Computed values

TiNbAl₄ (space group Amm2, No. 38) | WC | electronic density of states near the Fermi level (within about 0.2 eV): 0.428 states/eV per atom
Mo₂Ru (space group I4/mmm, No. 139) | HSEsol | electronic density of states near the Fermi level (within about 0.2 eV): 0.831 states/eV per atom | mean Fermi speed: 5.637 10⁵ m/s